First-principles data

Al2O5Rh (C2/c)
functional: DFT-r2SCAN
volumetric mass density: 5.20 g cm⁻³
energy above the convex hull of competing phases: 70 meV per atom
cohesive energy of the solid: 5.71 eV atom⁻¹

LaO2Zn (P4mm)
functional: DFT-r2SCAN
volumetric mass density: 6.72 g cm⁻³
energy above the convex hull of competing phases: 66 meV per atom
cohesive energy of the solid: 5.42 eV atom⁻¹
density of states at the Fermi energy: 0.04 per eV per atom

orthorhombic Ga2Se3 (Imm2)
functional: r2SCAN+rVV10
volumetric mass density: 5.08 g cm⁻³
cohesive energy of the solid: 3.52 eV atom⁻¹
lab value: Ga2Se3 (phase not stated): cohesive energy = 3.37 eV per atom (heats of formation)

Al4Bi4Sc (P2_1/m)
functional: r2SCAN+rVV10
volumetric mass density: 7.05 g cm⁻³
energy above the convex hull of competing phases: 44 meV per atom
cohesive energy of the solid: 3.44 eV atom⁻¹
density of states at the Fermi energy: 0.26 per eV per atom

BiO4V (P4/nbm)
functional: DFT-r2SCAN
volumetric mass density: 7.11 g cm⁻³
cohesive energy of the solid: 5.11 eV atom⁻¹
lab value: BiO4V (pucherite, Pbcn): density = 6.57 g/cm³ (calculated from X-ray cell)

Cl5GeTaY3 (P2_1/m)
functional: r2SCAN+rVV10
volumetric mass density: 5.02 g cm⁻³
energy above the convex hull of competing phases: 85 meV per atom
cohesive energy of the solid: 5.18 eV atom⁻¹
density of states at the Fermi energy: 0.27 per eV per atom

Si3V2Zn (P4/mmm)
functional: DFT-r2SCAN
volumetric mass density: 5.14 g cm⁻³
energy above the convex hull of competing phases: 382 meV per atom
cohesive energy of the solid: 4.17 eV atom⁻¹
density of states at the Fermi energy: 0.45 per eV per atom

AlNi3Sn (R-3m)
functional: DFT-r2SCAN
volumetric mass density: 8.33 g cm⁻³
energy above the convex hull of competing phases: 108 meV per atom
cohesive energy of the solid: 4.46 eV atom⁻¹
density of states at the Fermi energy: 0.50 per eV per atom

Ag4P3 (C2/m)
functional: r2SCAN+rVV10
volumetric mass density: 6.88 g cm⁻³
energy above the convex hull of competing phases: 46 meV per atom
cohesive energy of the solid: 3.31 eV atom⁻¹
density of states at the Fermi energy: 0.15 per eV per atom

Cl7Fe2Fr (C2/c)
functional: r2SCAN+U
volumetric mass density: 3.19 g cm⁻³
energy above the convex hull of competing phases: 30 meV per atom

Ga3Ge3Mn10 (P-62m)
functional: DFT-PBEsol
volumetric mass density: 7.75 g cm⁻³
energy above the convex hull of competing phases: 115 meV per atom
density of states at the Fermi energy: 0.69 per eV per atom

Al9Mn3Si (P6_3/mmc)
functional: DFT-r2SCAN
volumetric mass density: 3.90 g cm⁻³
cohesive energy of the solid: 3.83 eV atom⁻¹
density of states at the Fermi energy: 0.378 per eV per atom

W3SiN5 (P-3)
functional: DFT-r2SCAN
volumetric mass density: 11.13 g cm⁻³
energy above the convex hull of competing phases: 18 meV per atom
cohesive energy of the solid: 6.56 eV atom⁻¹
density of states at the Fermi energy: 0.04 per eV per atom

Cu5O4Ru (P2_1/m)
functional: DFT-r2SCAN
volumetric mass density: 6.83 g cm⁻³
energy above the convex hull of competing phases: 55 meV per atom
cohesive energy of the solid: 4.32 eV atom⁻¹
density of states at the Fermi energy: 0.20 per eV per atom

MoO5Zr (P2_1/c)
functional: r2SCAN+rVV10
volumetric mass density: 4.99 g cm⁻³
energy above the convex hull of competing phases: 15 meV per atom
cohesive energy of the solid: 6.56 eV atom⁻¹

monoclinic wolframite NbO4Sc
functional: DFT-r2SCAN
volumetric mass density: 4.80 g cm⁻³
energy above the convex hull of competing phases: -54 meV per atom
cohesive energy of the solid: 7.00 eV atom⁻¹

As2CaGe2 (R-3m)
functional: DFT-r2SCAN
volumetric mass density: 4.94 g cm⁻³
energy above the convex hull of competing phases: 107 meV per atom
cohesive energy of the solid: 3.59 eV atom⁻¹
density of states at the Fermi energy: 0.03 per eV per atom

Fe2GaK3O6 (P2_1)
functional: DFT-r2SCAN
volumetric mass density: 3.48 g cm⁻³
energy above the convex hull of competing phases: 14 meV per atom
cohesive energy of the solid: 4.52 eV atom⁻¹

VCr2P3 (Pnma), no spin
functional: DFT-r2SCAN
volumetric mass density: 5.53 g cm⁻³
cohesive energy of the solid: 4.21 eV atom⁻¹
density of states at the Fermi energy: 0.849 per eV per atom

SiN2O7 (P-1)
functional: r2SCAN+rVV10
volumetric mass density: 2.22 g cm⁻³
energy above the convex hull of competing phases: 28 meV per atom
cohesive energy of the solid: 4.47 eV atom⁻¹

CaO3Sc2 (P-3m1)
functional: DFT-r2SCAN
volumetric mass density: 4.19 g cm⁻³
energy above the convex hull of competing phases: 94 meV per atom
cohesive energy of the solid: 6.25 eV atom⁻¹
density of states at the Fermi energy: 0.29 per eV per atom

O2SeZn3 (P3)
functional: r2SCAN+rVV10
volumetric mass density: 5.69 g cm⁻³
energy above the convex hull of competing phases: 55 meV per atom
cohesive energy of the solid: 3.57 eV atom⁻¹

Cu6In (R-3m)
functional: DFT-r2SCAN
volumetric mass density: 8.87 g cm⁻³
energy above the convex hull of competing phases: 17 meV per atom
cohesive energy of the solid: 3.68 eV atom⁻¹
density of states at the Fermi energy: 0.30 per eV per atom

AuInMgS2 (P2_1/m)
functional: r2SCAN+rVV10
volumetric mass density: 6.69 g cm⁻³
energy above the convex hull of competing phases: 193 meV per atom
cohesive energy of the solid: 3.68 eV atom⁻¹
density of states at the Fermi energy: 0.11 per eV per atom